DFT results

formula & symmetry & system & method & remark & result \\
\hline
indium gallium zinc oxide (InGaZnO$_4$) & P2/m, monoclinic & substitutional Se impurity at the O site, cations ordered, energetically most favourable configuration at each charge & DFT-HSE06 & not checked against measurements & lowest of the three principal elastic dipole components, charge +2, Fermi level pinned to the VBM (positive = lattice dilation) 16.1 eV; intermediate principal value of the force dipole tensor (elastic dipole, positive for dilation of the crystal) in the +2 charge state, E$_F$ at the valence band top 19.2 eV; largest eigenvalue of the defect force-dipole tensor at charge +2, with the Fermi level at the valence band edge (positive when the defect expands the lattice) 35.2 eV \\
2H-aluminium nitride & - & O-Si pair (O$_\text{N}$–Si$_\text{Al}$), ground-state configuration in each charge state & DFT-r2SCAN & not checked against measurements & lowest of the three principal elastic dipole components, charge -1, Fermi level pinned to the VBM (positive = lattice dilation) 0.4 eV; intermediate principal value of the force dipole tensor (elastic dipole, positive for dilation of the crystal) in the -1 charge state, E$_F$ at the valence band top 2.8 eV; largest eigenvalue of the defect force-dipole tensor at charge -1, with the Fermi level at the valence band edge (positive when the defect expands the lattice) 10.4 eV \\
monoclinic hafnium(IV) oxide & P2$_1$/c, monoclinic & interstitial Al atom, in the most stable geometry along its diffusion pathway & DFT-HSE06 & not checked against measurements & lowest of the three principal elastic dipole components, charge +3, Fermi level pinned to the VBM (positive = lattice dilation) -1.8 eV; intermediate principal value of the force dipole tensor (elastic dipole, positive for dilation of the crystal) in the +3 charge state, E$_F$ at the valence band top 10.8 eV; largest eigenvalue of the defect force-dipole tensor at charge +3, with the Fermi level at the valence band edge (positive when the defect expands the lattice) 20.5 eV \\
4H-SiC & P63mc & F on C's site next to P on C's site, in its lowest form at each charge & DFT-HSE06 & not checked against measurements & algebraically smallest eigenvalue of P$_{ij}$, the elastic dipole tensor, in the 0 charge state (positive if the crystal expands) 3.2 eV; intermediate eigenvalue of the elastic dipole tensor in charge state 0 (positive for lattice expansion) 22.1 eV; maximum eigenvalue of the elastic dipole tensor P$_{ij}$ for q = 0 (positive = expansive) 47.9 eV \\